First-principles data

| formula | symmetry | system | method | remark | result |
|---|---|---|---|---|---|
| monoclinic IrCu2Al | P2/m, No. 10 | - | HSEsol | - | mean density of states in a window of roughly ±0.2 eV centred on EF 0.270 states/eV per atom; mean Fermi speed 7.946 10⁵ m/s |
| tetragonal B2NP | P-4m2, No. 115 | under biaxial strain of +1.2% in the (110) plane | HSEsol | - | calculated electronic band gap 1.97 eV |
| trigonal GeAl2ZrO6 | P-3m1, No. 164 | - | MACE-MPA-0 (machine-learned potential) | doubtful: it relaxed to a cell whose proportions differ from the given one's by over 8% | stiffness matrix element C44 90.91 GPa; Poisson's ratio (Voigt–Reuss–Hill average) 0.327; longitudinal sound velocity vl (polycrystalline) 7.158 km/s; isotropic aggregate VS 3.630 km/s; Debye temperature derived from elastic moduli 543.8 K |
| tetragonal SrYCd4 | I-4m2, No. 119 | lattice fixed to that of SrYGa4 | HSE | - | calculated electronic band gap 0.00 eV |
| tetragonal lanthanum oxybromide (LaOBr) | P4/nmm, No. 129 | under an applied pressure of 0.5 GPa | HSE | - | min. optical phonon freq. at Γ (imag. as negative) 87.12 cm-1 |
| tetragonal MgTa2Zr | P4mm, No. 99 | - | LAK | - | calculated electronic band gap 0.00 eV |
| rhombohedral SnBi2Se2Te2 | R3m, No. 160 | under biaxial strain of -0.8% in the (0001) plane | rVV10 | - | energy relative to the unstrained structure 0.858 meV atom⁻¹; mean in-plane stress σ∥ (positive = tensile) -0.532 GPa |
| monoclinic nickel gallium sulfide (NiGa2S4) | C2/m, No. 12 | -3% [010] uniaxial strain | OFR2 | - | highest spin moment of any atom 1.257 Bohr magnetons |